Calculated properties

Formula & Symmetry & System & Method & Remark & Result \\
\hline
Na-alloyed KTaO₃ perovskite with 2 Na on the K sublattice per 8 formula units & - & single-domain crystal at 0 K modeled by one zero-stress SQS, strain held fixed, space group P4/mmm, pseudocubic lattice constants a ≤ b ≤ c & r2SCAN+rVV10 with PBEsol's Born charges and ε∞ & this method missed its lab check; a very soft mode makes the permittivity uncertain along one axis; functionals disagree over twofold along one direction; its symmetry isn't settled; its force constants are noisier than usual; the soft mode is very sensitive to the pseudopotentials & lower bound on the mean static permittivity 580; static dielectric constant along a 364; zero-frequency dielectric constant for E ∥ b 364; lower bound on the static permittivity along c 1200 \\
parallel bilayer of CdI₂-type ZnI₂ in AbC BcA stacking & - & stacking sequence read from the bottom up, capital letters denote anions & rev-vdW-DF2 & not checked against measurements; sensitive to the choice of valence shells & total energy referenced to the AbC AbC stacking order 5.88 meV per unit cell; interlayer separation measured between the facing planes of atoms 3.521 Å \\
Si₂N₂O & Cmc2₁ & Al–B complex (Al_{Si}–B_{Si}), charge -1, spin 1/2, about C1 symmetry, nucleus: B with 1 O at 1.46 Å and 3 N at 1.57 to 1.62 Å, part of the defect, 1.62 Å from the atom with the most spin & DD-PBE0 on HSE06 geometries & - & ¹¹B isotropic HFCC -15.7 MHz; ¹¹B anisotropic hyperfine constant b (A∥ = a + 2b) 2.28 MHz; ¹¹B quadrupolar coupling constant C_Q 0.58 MHz; Voronoi spin population of the atom -0.011 electrons \\
cubic ZnS & - & Cr at the Zn position, N↑ − N↓ equivalent to 3 μB at q = +1 and 4 μB at q = 0 & r2SCAN & such energies were too low in their lab check & vertical emission energy for radiative electron capture at charge state +1 1.53 eV; vertical photoionisation energy for electron release from charge state 0 2.30 eV; vertical luminescence energy for valence-band hole capture, initial defect charge 0 0.41 eV; E_opt (vertical), hole photoionization to the valence band from charge +1 1.18 eV \\
glassy Ga₂O₃ & - & O atom (bonded to 3 Ga at 1.82 to 2.03 Å), sample 8, generated by quenching, no defect introduced & r2SCAN & such values missed their lab check; a learned potential made the glass & ¹⁷O quadrupolar coupling constant C_Q 4.90 MHz; η_Q 0.61 \\
reaction CH3OH* → CH3* + OH* on Ru(10-15) precovered with 2.4 Me-amd per nm² & - & 1.69 nm² cell, Me-amd: N,N'-dimethylacetamidinate & r2SCAN+rVV10//rev-vdW-DF2 & not checked against measurements & reaction energy with each species adsorbed separately -0.99 eV \\
octafluorocyclobutane adsorbed on Ge(100)-(2×1), with one OH and one H on each dimer, and every OH on the same side of the row & - & molecular adsorption, coverage 0.78 nm⁻² & r2SCAN+rVV10 & - & shortest H···F hydrogen-bond distance (surface O-H donor) 2.20 Å; largest change in C-F bond length on adsorption 0.011 Å \\
otherwise clean AlN(101̄0) surface & - & reaction GeH4(g) + NH2* → NH(GeH3)* + H2(g) (exchange with a surface group; the molecule's Ge atom gives one of its own H atoms to the leaving group, and takes the surface's) at a surface Al atom, H on an adjacent N, 1.23 nm² surface cell & ωB97M-V//r2SCAN+rVV10 & not checked against measurements; a lower path may exist; the reference surface relaxed to a lower form; the surface rearranged as it relaxed & E_a from an intermediate 3.61 eV; E_TS relative to separated reactants 2.52 eV; barrier for the back reaction of the adsorbed products 2.55 eV \\